Calculations on Ba2SeO5 (I4mm, #107) with r²SCAN (remark: without LO-TO splitting) yield a top zone-centre optical mode of 809 1/cm.